Calculated properties

When monoclinic HfSc4GeSi2O14 [Cm, No. 8] is calculated with MACE-MPA-0 (machine-learned potential), the bulk modulus K is 125 GPa.
We ran SevenNet-0 (machine-learned potential) on Pb2SSe [R-3m] and found that its bulk modulus K is 46 GPa.
When tetragonal AuCu3Cl4 [I4/mmm, No. 139] is calculated with GFN1-xTB (tight binding), the bulk modulus K is 79 GPa.
We ran DFT (PBEsol) on W2Ni [I4/mmm] and found that its bulk modulus K is 280 GPa.
We ran MACE-MPA-0 (machine-learned potential) on monoclinic B2NP [Cm, No. 8] and found that its bulk modulus K is 192 GPa.
When trigonal ordered Mg0.5Zn0.5Se [P3m1, No. 156] is calculated with PET-OMat-S+D3(BJ) (machine-learned potential), the bulk modulus K is 55 GPa.
When Cd2STe [R3m] is calculated with DFT (PBE), the bulk modulus K is 42 GPa.
We ran PET-OMat-S (machine-learned potential) on orthorhombic Ni3Pd3FeMn [Pmm2, No. 25] and found that its bulk modulus K is 151 GPa.